## tetragonal WTi4Ge3 (space group No. 140)
DFT-HSE06 results
calculated band-gap energy: 0.0 eV

## orthorhombic Mo2TiWSe8 (space group No. 44)
DFT-HSE06 results
mean density of states in a window of roughly ±0.4 eV centred on EF: 0.201 states/eV per atom

## tetragonal cadmium fluoride (CdF2) (space group No. 136), (110) slab, 14.5 Å slab
WC results
conduction band minimum below the vacuum level: 5.7 eV
observed: CdF2 (fluorite, Fm-3m): electron affinity = 4 eV (single crystal, photoemission yield)

## Tl6SePo2 (space group C2/m), (100) surface, 8.9 Å film
DFT-HSE06 results
remark: doubtful: it includes the strain energy of another functional's geometry
specific surface energy: 0.1 J/m²

## orthorhombic Ta5B2Si (space group No. 69), Si-site In, 1/4 substitution
DFT-HSE06 results
ΔE_sub: 3.6 eV

## monoclinic Zn2MgK3As3O12 (space group No. 5)
DFT-r2SCAN results
E_form: -1.9 eV per atom

## TiV2 (space group Fd-3m), Ta substituting for Ti, 1 in 8
DFT-r2SCAN results
mean density of states in a window of roughly ±0.4 eV centred on EF: 2.108 states/eV per atom

## orthorhombic GaPd8Ge2 (space group No. 71)
DFT-r2SCAN results
atomic volume: 15 Å^3/atom

## trigonal Zr3Sc2N4 (space group No. 164)
DFT-r2SCAN results
cell length a: 3.228 angstrom
unit cell dimension c: 13.10 angstrom

## orthorhombic CdBa2S3 (space group No. 62), S-site P (site 1 of 3), 1/24 substitution
DFT-r2SCAN results
cell length a: 8.995 angstrom
length of lattice vector b: 4.370 angstrom
unit cell dimension c: 17.39 angstrom
average distance from the dopant site to its 2 nearest neighbors: 2.560 angstrom
change in average atomic volume: 0.214 %

## rhombohedral SnPd6Ba2P (space group No. 166), neutral Sn-on-Pd antisite, 30-atom supercell, elemental reference states
DFT-r2SCAN results
defect formation enthalpy ΔHf: 1.0 eV

## trigonal Pt2Ge (space group No. 157), Pt-site Pb (11-fold site), 1/18 substitution
DFT-r2SCAN results
ΔE_sub: 1.5 eV

## rock-salt americium phosphide, (110) slab, 11.9 Å slab
DFT-PBEsol results
magnetic moment: 3.0 Bohr magnetons per atom

## orthorhombic Zn3ScMg (space group No. 63), (001) slab, 6.5 Å slab
DFT-PBEsol results
remark: doubtful
mean density of states in a window of roughly ±0.2 eV centred on EF: 0.789 states/eV per atom

## tetragonal Ta2Se (space group No. 129)
r2SCAN+rVV10+SOC results
mean density of states in a window of roughly ±0.4 eV centred on EF: 0.531 states/eV per atom

## tetragonal Ga3AgAs2Se2 (space group No. 115), Ga-site In (next to 2 As and 2 Se), 1/12 substitution
DFT-HSE06 results
remark: doubtful: it includes the strain energy of another functional's geometry
ΔE_sub: 0.2 eV

## monoclinic Zn2Ag3CuSr4 (space group No. 8)
DFT-PBEsol results
E_form: -0.2 eV per atom

## orthorhombic IrRuO4 (space group No. 65)
DFT-r2SCAN results
E_form: -1.1 eV per atom

## U3Ga5 (space group Cmmm)
PET-OMat-S (machine-learned potential) results
E_form: -0.2 eV per atom

## Y3Au2Ga (space group P4/mmm)
DFT-r2SCAN results
cell length a: 3.579 angstrom
unit cell dimension c: 10.77 angstrom

## monoclinic Al3Ga3P4As2 (space group No. 8), neutral P-on-Al antisite (next to 1 As and 3 P), 36-atom supercell, elemental reference states
r2SCAN-L results
remark: doubtful: it includes the strain energy of another functional's geometry
defect formation enthalpy ΔHf: 3.2 eV

## orthorhombic AlGa3In4N8 (space group No. 35)
MS-B86bl results
calculated largest Eg near the Fermi energy: 0.705 eV
calculated E_LUMO − E_HOMO: 0.705 eV

## hexagonal Hf4SeS (space group No. 187), neutral O interstitial, 24-atom supercell, elemental reference states
DFT-r2SCAN results
remark: doubtful
defect formation enthalpy ΔHf: -5.2 eV

## Ge5Si (space group C2/m), (110) surface, 7.6 Å film, hydrogen-capped
DFT-HSE06 results
calculated smallest valence-to-conduction band gap at the same k-point: 2.508 eV
γ (relative to bulk and molecular H2): 0.335 J/m²

## tetragonal KRb4I5 (space group No. 139)
DFT-PBEsol results
remark: without LO-TO splitting
highest Γ-point phonon frequency: 107 cm-1

## hexagonal Co2Nb (space group No. 194), (10-10) slab, 4.1 Å slab
DFT-HSE06 results
remark: doubtful: it includes the strain energy of another functional's geometry
specific surface energy: 2.4 J/m²

## Ba3Pd3Cu, (001) film, about 15 Å thick (on the ordered crystal's own axes)
DFT-HSE06 results
calculated band-gap energy: 0.0 eV

## gadolinium vanadate (GdVO4), (100) thin film, ~7 Å thick, outermost O replaced by Se
DFT-r2SCAN results
magnetic moment: 1.2 Bohr magnetons per atom

## tetragonal Fe4NbHf5 (space group No. 123)
PET-OMat-S (machine-learned potential) results
remark: without LO-TO splitting
highest Γ-point phonon frequency: 237 cm-1

## InCuAuHf, (110) thin film, ~9 Å thick, outermost Cu replaced by Zn
DFT-PBEsol results
mean density of states in a window of roughly ±0.2 eV centred on EF: 0.329 states/eV per atom

## PtV2S6, W substituting for V in a sheet, 1 in 6
DFT-HSE06 results
remark: doubtful
work function φ: 5.4 eV

## monoclinic Sn2Ga3Co5 (space group No. 11)
DFT-HSE06 results
mean density of states in a window of roughly ±0.4 eV centred on EF: 0.497 states/eV per atom